Computed values

1. Ba0.5Pb0.5HfO3/CaZrO3 on Sr0.5Ca0.5ZrO3(001): a dielectric-dependent hybrid + spin-orbit coupling (remark: this method failed a lab check: barrier for electrons) conduction band offset ΔE_c (positive if lower in Ba₀.₅Pb₀.₅HfO₃) 1.230 eV
2. ZnS₁₋ₓTeₓ (x = 0.875)/CdS₁₋ₓTeₓ (x = 0.125), strained to InP (001): HSE06 + spin-orbit coupling conduction band offset ΔE_c (positive if lower in ZnS₀.₁₂₅Te₀.₈₇₅) -1.269 eV, valence band offset ΔE_v (positive if lower in CdS₀.₈₇₅Te₀.₁₂₅) 0.946 eV, calculated band gap of ZnS₀.₁₂₅Te₀.₈₇₅ 1.949 eV, calculated band gap of CdS₀.₈₇₅Te₀.₁₂₅ 1.626 eV
3. InₓAl₁₋ₓN (x = 0.125)/AlₓGa₁₋ₓN (x = 0.875), strained to GaN (0001): HSE06 + spin-orbit coupling conduction band offset ΔE_c (positive if lower in In₀.₁₂₅Al₀.₈₇₅N) 0.495 eV, calculated band gap of In₀.₁₂₅Al₀.₈₇₅N 4.338 eV, calculated band gap of Al₀.₈₇₅Ga₀.₁₂₅N 4.799 eV
4. AgNbO3/BiGa0.25Sc0.75O3 on SrTiO3(001): a dielectric-dependent hybrid + spin-orbit coupling (remark: this method failed a lab check: barrier for electrons) conduction band offset ΔE_c (positive if lower in AgNbO₃) 1.349 eV
5. InₓAl₁₋ₓAs (x = 0.6875)/AlₓGa₁₋ₓSb (x = 0.5), strained to InAs (001): HSE06 + spin-orbit coupling conduction band offset ΔE_c (positive if lower in In₀.₆₈₇₅Al₀.₃₁₂₅As) 0.899 eV, valence band offset ΔE_v (positive if lower in Al₀.₅Ga₀.₅Sb) -0.471 eV, calculated band gap of In₀.₆₈₇₅Al₀.₃₁₂₅As 0.749 eV, calculated band gap of Al₀.₅Ga₀.₅Sb 1.177 eV
6. Hg₀.₁₈₇₅Mg₀.₈₁₂₅Se₀.₁₈₇₅Te₀.₈₁₂₅/CdTe, strained to CdTe (001): HSE06 + spin-orbit coupling conduction band offset ΔE_c (positive if lower in Hg₀.₁₈₇₅Mg₀.₈₁₂₅Se₀.₁₈₇₅Te₀.₈₁₂₅) -0.230 eV, valence band offset ΔE_v (positive if lower in CdTe) -0.401 eV, calculated band gap of Hg₀.₁₈₇₅Mg₀.₈₁₂₅Se₀.₁₈₇₅Te₀.₈₁₂₅ 1.898 eV, calculated band gap of CdTe 1.266 eV
7. Sr0.5Pb0.5Zr0.5Hf0.5O3/KNbO3 on KNbO3(001): a dielectric-dependent hybrid + spin-orbit coupling (remark: this method failed a lab check: barrier for electrons) conduction band offset ΔE_c (positive if lower in Sr₀.₅Pb₀.₅Zr₀.₅Hf₀.₅O₃) -1.831 eV
8. In0.625Al0.375As0.625Sb0.375/GaSb on GaSb(001): HSE06 + spin-orbit coupling conduction band offset ΔE_c (positive if lower in In₀.₆₂₅Al₀.₃₇₅As₀.₆₂₅Sb₀.₃₇₅) 0.304 eV, valence band offset ΔE_v (positive if lower in GaSb) -0.490 eV, calculated band gap of In₀.₆₂₅Al₀.₃₇₅As₀.₆₂₅Sb₀.₃₇₅ 0.775 eV, calculated band gap of GaSb 0.589 eV
9. InₓAl₁₋ₓP (x = 0.0625)/AlAs₁₋ₓPₓ (x = 0.3125), strained to GaAs (001): HSE06 + spin-orbit coupling conduction band offset ΔE_c (positive if lower in In₀.₀₆₂₅Al₀.₉₃₇₅P) 0.223 eV, valence band offset ΔE_v (positive if lower in AlAs₀.₆₈₇₅P₀.₃₁₂₅) -0.213 eV, calculated band gap of In₀.₀₆₂₅Al₀.₉₃₇₅P 1.919 eV, calculated band gap of AlAs₀.₆₈₇₅P₀.₃₁₂₅ 1.930 eV
10. GaAs₁₋ₓPₓ (x = 0.9375)/InₓAl₁₋ₓP (x = 0.4375), strained to GaAs₀.₀₆₂₅P₀.₉₃₇₅ (001): HSE06 + spin-orbit coupling conduction band offset ΔE_c (positive if lower in GaAs₀.₀₆₂₅P₀.₉₃₇₅) -0.411 eV, valence band offset ΔE_v (positive if lower in In₀.₄₃₇₅Al₀.₅₆₂₅P) 0.205 eV, calculated band gap of GaAs₀.₀₆₂₅P₀.₉₃₇₅ 2.181 eV, calculated band gap of In₀.₄₃₇₅Al₀.₅₆₂₅P 1.975 eV
11. InₓAl₁₋ₓAs (x = 0.0625)/In₀.₀₆₂₅Al₀.₉₃₇₅As₀.₅P₀.₅, strained to GaAs (001): HSE06 + spin-orbit coupling conduction band offset ΔE_c (positive if lower in In₀.₀₆₂₅Al₀.₉₃₇₅As) -0.187 eV, valence band offset ΔE_v (positive if lower in In₀.₀₆₂₅Al₀.₉₃₇₅As₀.₅P₀.₅) 0.225 eV, calculated band gap of In₀.₀₆₂₅Al₀.₉₃₇₅As 1.923 eV, calculated band gap of In₀.₀₆₂₅Al₀.₉₃₇₅As₀.₅P₀.₅ 1.961 eV
12. InAs/Al₀.₈₁₂₅Ga₀.₁₈₇₅As₀.₃₇₅Sb₀.₆₂₅, strained to GaSb (001): HSE06 + spin-orbit coupling conduction band offset ΔE_c (positive if lower in InAs) 1.152 eV, valence band offset ΔE_v (positive if lower in Al₀.₈₁₂₅Ga₀.₁₈₇₅As₀.₃₇₅Sb₀.₆₂₅) -0.144 eV, calculated band gap of InAs 0.263 eV, calculated band gap of Al₀.₈₁₂₅Ga₀.₁₈₇₅As₀.₃₇₅Sb₀.₆₂₅ 1.271 eV
13. InAs/GaSb, strained to GaSb (110): HSE06 + spin-orbit coupling conduction band offset ΔE_c (positive if lower in InAs) 0.931 eV, valence band offset ΔE_v (positive if lower in GaSb) -0.591 eV, calculated band gap of InAs 0.253 eV, calculated band gap of GaSb 0.593 eV [measured: the interface of GaSb with InAs: valence band offset = 0.51 eV (in size); the interface of InAs with GaSb: conduction band offset = 0.88 eV (GaSb's edge is the higher, 300 K)]
14. β-Al0.5Ga1.5O3/β-Al0.75Ga1.25O3 on β-Ga2O3(010): a dielectric-dependent hybrid + spin-orbit coupling conduction band offset ΔE_c (positive if lower in β-Al₀.₅Ga₁.₅O₃) 0.279 eV, calculated band gap of β-Al₀.₅Ga₁.₅O₃ 5.440 eV, calculated band gap of β-Al₀.₇₅Ga₁.₂₅O₃ 5.781 eV
15. Si₁₋ₓSnₓ (x = 0.125)/Si₁₋ₓGeₓ (x = 0.125), strained to Si (001): HSE06 + spin-orbit coupling conduction band offset ΔE_c (positive if lower in Si₀.₈₇₅Sn₀.₁₂₅) 0.066 eV, valence band offset ΔE_v (positive if lower in Si₀.₈₇₅Ge₀.₁₂₅) 0.357 eV, calculated band gap of Si₀.₈₇₅Sn₀.₁₂₅ 0.600 eV, calculated band gap of Si₀.₈₇₅Ge₀.₁₂₅ 1.022 eV
16. Al₀.₁₂₅Ga₀.₈₇₅As₀.₅₆₂₅Sb₀.₄₃₇₅/In₀.₁₈₇₅Ga₀.₈₁₂₅As₀.₆₂₅Sb₀.₃₇₅, strained to InP (001): HSE06 + spin-orbit coupling conduction band offset ΔE_c (positive if lower in Al₀.₁₂₅Ga₀.₈₇₅As₀.₅₆₂₅Sb₀.₄₃₇₅) -0.225 eV, valence band offset ΔE_v (positive if lower in In₀.₁₈₇₅Ga₀.₈₁₂₅As₀.₆₂₅Sb₀.₃₇₅) -0.067 eV, calculated band gap of Al₀.₁₂₅Ga₀.₈₇₅As₀.₅₆₂₅Sb₀.₄₃₇₅ 0.843 eV, calculated band gap of In₀.₁₈₇₅Ga₀.₈₁₂₅As₀.₆₂₅Sb₀.₃₇₅ 0.552 eV